DFT results

Bi3S4 (space group C2/m, #12)
functional: r²SCAN+rVV10
N_6s(E_F) of Bi in states/(eV·Bi atom): 0.005
N_6p(E_F) of Bi in states/(eV·Bi atom): 0.49
N_3p(E_F) of S in states/(eV·S atom): 0.072

C6H8CdI2N4 (space group C2/c)
functional: r²SCAN+rVV10
formation energy: -0.11 eV/atom

C16H18N2 (space group P-1)
functional: r²SCAN+rVV10
formation energy: -0.03 eV/atom

Ba4Pt3Ga (space group Pmm2)
functional: r²SCAN
formation energy: -0.76 eV/atom

AgCa2Te4Y (space group P2/m, #10)
functional: r²SCAN+rVV10
elastic stiffness constant C11: 82.1 GPa
elastic stiffness constant C12: 28.0 GPa
elastic stiffness constant C13: 36.0 GPa
elastic stiffness constant C22: 83.7 GPa
elastic stiffness constant C23: 33.7 GPa
elastic stiffness constant C33: 72.4 GPa

MnP4Sr4 (space group P4_2/nmc, #137)
functional: r²SCAN+rVV10
calculated band gap E_g of the nonmetallic spin channel: 1.37 eV

Cd2O7PV (space group Cm, #8)
functional: r²SCAN
energy above the convex hull: 0.0 meV per atom
E_coh: 4.89 eV/atom
ρ: 4.77 g/cm3

CoO8P2Sb (space group P-1, #2)
functional: HSE06
calculated band gap: 3.03 eV

I3Pr3Ru (space group P2_1/m, #11)
functional: r²SCAN+rVV10
Fermi-level DOS including spin-orbit effects: 0.10 per eV per atom

As4Ge2Sn (space group P-42m, #111)
functional: r²SCAN+rVV10
V_zz at the As nucleus: -7.37 ×10²¹ V/m²
electric field gradient asymmetry η at the arsenic nucleus: 0.52
As NQCC (absolute value): 55.4 MHz
highest As NQR frequency: 28.9 MHz

AlMgPd2 (space group P4/mmm, #123)
functional: r²SCAN
avg. Bader charge (Mg): 1.58 e
avg. Bader charge (Pd): -1.73 e
avg. Bader charge (Al): 1.87 e

S2V (space group C2/m, #12)
functional: r²SCAN+rVV10
formation energy: -1.03 eV/atom

Al2SnY2 (space group Cmmm, #65)
functional: r²SCAN
Sn 5p electron count per atom (filled states): 2.8
mean energy of the filled tin 5p states measured from the Fermi level: -2.78 eV

AsO6Rh2 (space group Pnnm, #58)
functional: r²SCAN
avg. Bader charge (Rh): 1.57 e
avg. Bader charge (As): 2.78 e
avg. Bader charge (O): -0.99 e

MoPtTi2 (space group P4/mmm, #123)
functional: r²SCAN
closest Ti–Mo contact distance: 2.72 Å
closest Ti–Pt contact distance: 2.72 Å

PdPtSn (space group P63/mmc)
functional: r²SCAN
volume-specific absorption cross-section σ_abs/V of a small sphere in H₂O (400–700 nm): 21 μm²/μm³
volume-specific absorption cross-section σ_abs/V of a small sphere in H₂O (700–1350 nm): 5.7 μm²/μm³

K3S6SmU2 (space group C2/m, #12)
functional: r²SCAN+rVV10
site-projected moment m(Sm), neglecting 4f moments: 0.06 Bohr magnetons
site-projected moment m(U), neglecting 4f moments: 2.55 Bohr magnetons

AgPd5Sc6 (space group Immm, #71)
functional: r²SCAN
cell volume per atom: 18.2 Å^3/atom

Pt3SbSn2 (space group Cmcm, #63)
functional: r²SCAN
N_5d(E_F) of Pt in states/(eV·Pt atom): 0.27
N_5s(E_F) of Sn in states/(eV·Sn atom): 0.094
N_5p(E_F) of Sn in states/(eV·Sn atom): 0.36
N_5s(E_F) of Sb in states/(eV·Sb atom): 0.072
N_5p(E_F) of Sb in states/(eV·Sb atom): 0.36

C21H30AgF6Sb (space group R3)
functional: r²SCAN+rVV10
ab-plane hole mass: 7.3 mₑ
hole effective mass along the c axis: 13 mₑ

AsNSr4Te (space group Cmcm, #63)
functional: r²SCAN + SOC
spin splitting ΔE_VB: 0.00 meV
valence-band spin-splitting coefficient α: 0.00 eV Å
conduction-band spin splitting Δ_c: 0.00 meV
conduction-band spin-splitting coefficient α: 0.00 eV Å

Ag5Br5Cl2 (space group P-1, #2)
functional: HSE06
calculated band gap: 0.00 eV

CuGa2Al (space group P21/m)
functional: r²SCAN
volume-specific absorption cross-section σ_abs/V of a small sphere in H₂O (400–700 nm): 6.6 μm²/μm³
volume-specific absorption cross-section σ_abs/V of a small sphere in H₂O (700–1350 nm): 2.6 μm²/μm³

CaMnSe3Sr (space group Cmcm, #63)
functional: r²SCAN+rVV10 shifted to the HSE06 gap
direct optical absorption onset E_onset at 1 μm⁻¹: 3.28 eV
calculated absorption onset relative to the band gap: 0.52 eV
direct optical absorption onset E_onset at 10 μm⁻¹: 3.45 eV
direct absorption coefficient at 589 nm: 0.00 per μm
η_max of an ideal 0.5 μm thick solar cell (direct transitions only): 2.6 %